Calculated properties

When SbTeY2 [P4/mmm, tetragonal] is calculated with DFT-r2SCAN, the enthalpy of formation is -1.53 eV atom⁻¹.
We ran rev-vdW-DF2 on a freestanding sheet of S4TaW [Pmmn, orthorhombic] (1 monolayer) (remark: doubtful: it includes the strain energy of another functional's geometry) and found that its enthalpy of formation is -1.02 eV atom⁻¹.